Compound & System & Functional & Remark & Result \\
\hline
amorphous InGaZnO4 (cooled at 270 K/ps) & O atom (bonded to 1 In and 2 Ga; 3.48 Å from the defect) at an O vacancy (charge +2; the missing O was bonded to 3 In; nearest metals In at 2.3 Å, In at 2.5 Å, In at 2.7 Å, In at 3.2 Å and Ga at 3.5 Å) & r²SCAN & such values missed their lab check; a learned potential made the glass & quadrupole coupling C_Q of ¹⁷O 5.03 MHz; field-gradient asymmetry η 0.74 \\
AlCl3 adsorbed on α-cristobalite SiO2(101) with 4.9 Si-H per nm² & coverage 0.61 per nm², intact & r²SCAN+rVV10 & not checked against measurements; counts from the monomer, though the vapour can be largely dimers & adsorption energy (negative if bound) -0.96 eV \\